Q: What does PET-OMat-S (machine-learned potential) give for Sb substituting for Ge in alpha-cristobalite GeO2 (P41212) (1 in 8)?
A: The substitution energy is 2.18 eV.

Q: What does vdW-DF2 give for Ge_As (site 4 of 4) in In2GaPAs2 (Pm) (substituted fraction x = 1/8) (remark: doubtful: it includes the strain energy of another functional's geometry)?
A: The substitution energy is 0.93 eV.